Computed values

We ran r²SCAN on LaYHgZn [F-43m] and found that its atomic volume is 26.4 Å³/atom.
We ran PET-OMat-S (machine-learned potential) on Ti3Sn [Cmcm] (remark: without LO-TO splitting) and found that its highest phonon wavenumber at q = 0 (without LO–TO splitting) is 265 cm^-1.
We ran HSE06 on Rb3Na2I5 [Immm] and found that its computed direct gap E_g,dir is 4.364 eV.
We ran HSE06 on La2RuPtSi6 [Amm2] and found that its density of states N(E) averaged over approximately E_F ± 0.4 eV is 0.261 states/eV per atom, its modulus of rigidity (Hill average) is 72.47 GPa, its Hill Young's modulus E_H is 182.8 GPa, its highest zone-center phonon frequency of the computed cell is 423.5 cm^-1, its ν_H is 0.261 and its polycrystalline longitudinal elastic wave velocity v_l is 5.725 km/s.
When RbCsSc2Se4 [P-6m2] is calculated with PBEsol+SOC, the directional harmonic mean hole mass ⟨1/m_h*⟩⁻¹ is 0.429 mₑ.
We ran r²SCAN+rVV10 on HfAl2Mn3 [P4/mmm] and found that its net spin moment is 1.51 μB per atom.
When AuAgBr6 [R-3] is calculated with WC (remark: doubtful: it relaxed to a cell whose proportions differ from the given one's by over 8%), the enthalpy of formation is -0.37 eV per atom.
We ran PET-OMat-S+D3(BJ) (machine-learned potential) on CdCu2GeTeSe3 [Cm] and found that its enthalpy of formation is -0.23 eV per atom.
We ran r²SCAN on W2N [P6_3/mmc] and found that its crystallographic density D_x is 17.44 g cm⁻³, its average nearest-neighbour interatomic distance is 2.179 Å, its lattice parameter a is 2.851 Å, its unit-cell parameter c is 10.32 Å and its mean distance d_avg of the 3 nearest atoms from the W site is 2.179 Å. In the lab, W2N (cubic, Fm-3m) shows a density of 17.7 g/cm³.
We ran DD-r²SCANH on KBaAs [F-43m] and found that its computed band gap is 2.07 eV.
We ran WC on LiCu2PSe4 [I-42m] and found that its enthalpy of formation is -0.35 eV per atom.
We ran HSE06 on NaNbS2 [P-6m2] and found that its computed direct gap E_g,dir is 1.823 eV.